{"formula": "monoclinic Na2Co2TeO6", "xc": "HSE", "computed smallest direct gap [eV]": 3.00, "computed Eg^SOC [eV]": 3.00}
{"formula": "MgSn2", "sg": "#141", "xc": "r²SCAN", "enthalpy of formation [eV/atom]": 0.01}